{"formula": "Si(100)-(2×1):H with one H per dimer atom", "case": "etch step (*Si)2(*SiH)SnH + H(g) → (*Si)2SnH2 + *SiH• (H• breaking the Sn-Si dimer bond, from the Sn side; Sn in place of the reacting Si atom), cell area 1.18 nm²", "xc": "r2SCAN+rVV10", "remark": "its k-points omit Γ, so the gap may be too wide", "theoretical electronic band gap of the thin slab prior to the step, with surface states included [eV]": 1.66, "theoretical gap between the highest occupied and lowest unoccupied levels of the thin slab with adsorbed products, including surface states [eV]": 1.35}
{"formula": "Ge(110) with a monolayer of F (one on each outermost Ge atom)", "case": "etch step (*Ge)GeF3 + H2O(g) → *GeH + GeF3(OH)(g) (H2O breaking the last Ge-Ge back bond; once the site has reacted with 2 F2), cell area 1.36 nm²", "xc": "HSE06-D3(BJ)//r2SCAN+rVV10", "remark": "its k-points omit Γ, so the gap may be too wide", "theoretical electronic band gap of the thin slab prior to the step, with surface states included [eV]": 2.37, "energy of the highest occupied state of the initial slab, referenced to vacuum [eV]": -7.98, "vacuum-aligned LUMO level of the starting slab [eV]": -5.62}
{"formula": "clean Si(001)-2×1, strained by +1.5% in its plane", "case": "neutral P atom on Si's site, 2.44 nm² cell", "xc": "r2SCAN+rVV10", "remark": "its k-points omit Γ, so the gap may be too wide; the reference's carrier lies at the surface, so it depends on that one's depth", "theoretical gap of the thin slab with its surface states (with P in the fourth atomic layer (between the dimer rows)) [eV]": 0.12, "theoretical gap of the thin slab with its surface states (with P in the fourth atomic layer (under a dimer row)) [eV]": 0.18}
{"formula": "clean (0001) face of AlN in the (2×2) aluminum-adatom phase", "case": "neutral Sb atom on N's site, cell area 1.00 nm²", "xc": "HSE06-D3(BJ)//r2SCAN+rVV10", "remark": "includes a rearrangement of the surface; its k-points omit Γ, so the gap may be too wide", "theoretical electronic gap of the thin slab, surface states included, with Sb in the second layer [eV]": 1.72, "slab HOMO vs. E_vac with antimony in the second atomic layer [eV]": -4.97, "slab LUMO energy with Sb in the second atomic layer, vacuum-referenced [eV]": -3.25, "theoretical gap of the thin slab with its surface states (with Sb in the fourth atomic layer) [eV]": 1.62, "highest occupied level of the slab (with Sb in the fourth atomic layer, relative to vacuum) [eV]": -4.52, "lowest unoccupied level of the slab (with Sb in the fourth atomic layer, relative to vacuum) [eV]": -2.90}
{"formula": "β-Si3N4(0001) with 6.0 Si-H and 6.0 NH per nm²", "case": "etch step (*N)2(*NH)SiH + HF(g) + NH3(g) → (*N)2(*NH)SiF + H2(g) + NH3(g) (HF replacing H, with NH3 as the proton's relay), 1.50 nm² cell", "xc": "HSE06-D3(BJ)//r2SCAN+rVV10", "remark": "the saddle covers only part of the step", "theoretical HOMO–LUMO gap of the thin slab at the transition state, including surface states [eV]": 4.32}
{"formula": "Si0.5Ge0.5(100)-(2×1):H (one H per dimer atom)", "case": "etch step (*Ge)(*Si)(*SiH)GeH + HF(g) → (*Ge)(*Si)GeHF + *SiH2 (HF breaking the Ge-Si dimer bond), at the reacting Ge, whose initial neighbours H, Si, Si and Ge sit at 1.54, 2.40, 2.46 and 2.44 Å, with cleavage of the 2.46 Å bond, lateral cell area 1.22 nm²", "xc": "r2SCAN+rVV10", "remark": "its k-points omit Γ, so the gap may be too wide; one random arrangement of the alloy", "theoretical electronic band gap of the thin slab prior to the step, with surface states included [eV]": 1.68, "theoretical HOMO–LUMO gap of the thin slab at the transition state, including surface states [eV]": 1.44, "theoretical gap between the highest occupied and lowest unoccupied levels of the thin slab with adsorbed products, including surface states [eV]": 1.75}
{"formula": "H-terminated Si(001)-(2×1) under −3.0% biaxial strain", "case": "neutral In atom on Si's site, cell area 2.22 nm²", "xc": "HSE06-D3(BJ)//r2SCAN+rVV10", "remark": "its electronic state is in doubt; its k-points omit Γ, so the gap may be too wide", "theoretical slab band gap with In in the top atomic layer [eV]": 0.57, "vacuum-aligned HOMO energy of the slab with In in the top atomic layer [eV]": -5.14, "LUMO of the slab with In in the top atomic layer vs. vacuum [eV]": -4.57, "theoretical electronic gap of the thin slab, surface states included, with In in the second layer [eV]": 0.35, "slab HOMO vs. E_vac with indium in the second atomic layer [eV]": -5.02, "slab LUMO energy with In in the second atomic layer, vacuum-referenced [eV]": -4.67}
{"formula": "otherwise H-covered diamond(111) surface", "case": "reaction SiH3* → SiH2* + H* (decomposition of an adsorbed fragment; the group's H moves to a surface C atom that is two bonds from its site) at two neighbouring top atoms (C-SiH3 and bare C), cell area 0.88 nm²", "xc": "r2SCAN+rVV10", "remark": "its k-points omit Γ, so the gap may be too wide", "theoretical thin-slab band gap with surface states for the starting surface [eV]": 2.26, "theoretical HOMO–LUMO gap of the thin slab at the TS (including surface states) [eV]": 1.54, "theoretical gap between the highest occupied and lowest unoccupied levels of the thin slab bearing the adsorbed products (surface states included) [eV]": 1.69}